Calculated properties

crystal, space group, functional, result
LiBaTiF6, C2/c, r2SCAN+U, size of the Ba NMR quadrupolar coupling CQ 44.4 MHz; frequency of the uppermost Ba NQR line 22.7 MHz; Vzz(Ti) 8.97 ×10²¹ V/m²; ηQ(Ti) 0.28; size of the Ti NMR quadrupolar coupling CQ 53.6 MHz; frequency of the uppermost Ti NQR line 11.4 MHz
Mg3NiPd2Ga3, P-62m, DFT-r2SCAN, size of the Ni NMR quadrupolar coupling CQ 13.1 MHz; frequency of the uppermost Ni NQR line 6.55 MHz; Vzz(Pd) 0.33 ×10²¹ V/m²; ηQ(Pd) 0.00; size of the Pd NMR quadrupolar coupling CQ 5.30 MHz; frequency of the uppermost Pd NQR line 1.59 MHz
CuC3H6S3I, P-1, r2SCAN+rVV10, size of the I NMR quadrupolar coupling CQ 378 MHz; frequency of the uppermost I NQR line 105 MHz
C7H8ClNOZn, P2_12_12_1, r2SCAN+rVV10, size of the Zn NMR quadrupolar coupling CQ 15.1 MHz; frequency of the uppermost Zn NQR line 4.09 MHz; Vzz(O) 15.6 ×10²¹ V/m²; ηQ(O) 0.65; size of the O NMR quadrupolar coupling CQ 9.67 MHz; frequency of the uppermost O NQR line 2.71 MHz
BaCaPdAl, R3m, r2SCAN+rVV10, size of the Ca NMR quadrupolar coupling CQ 0.248 MHz; frequency of the uppermost Ca NQR line 0.053 MHz; Vzz(Pd) 2.25 ×10²¹ V/m²; ηQ(Pd) 0.00; size of the Pd NMR quadrupolar coupling CQ 35.8 MHz; frequency of the uppermost Pd NQR line 10.8 MHz
BaMg2InSn, P4/nmm, DFT-r2SCAN, size of the In NMR quadrupolar coupling CQ 267 MHz; frequency of the uppermost In NQR line 44.4 MHz; Vzz(Sn) 1.80 ×10²¹ V/m²; ηQ(Sn) 0.00
LaHfPd2, P4/mmm, DFT-r2SCAN, size of the Hf NMR quadrupolar coupling CQ 1185 MHz; frequency of the uppermost Hf NQR line 254 MHz; Vzz(Pd) -8.29 ×10²¹ V/m²; ηQ(Pd) 0.00; size of the Pd NMR quadrupolar coupling CQ 132 MHz; frequency of the uppermost Pd NQR line 39.7 MHz
LaZn2Ge2, I4/mmm, DFT-r2SCAN, size of the Zn NMR quadrupolar coupling CQ 3.96 MHz; frequency of the uppermost Zn NQR line 1.19 MHz; Vzz(Ge) 10.2 ×10²¹ V/m²; ηQ(Ge) 0.00; size of the Ge NMR quadrupolar coupling CQ 48.5 MHz; frequency of the uppermost Ge NQR line 8.08 MHz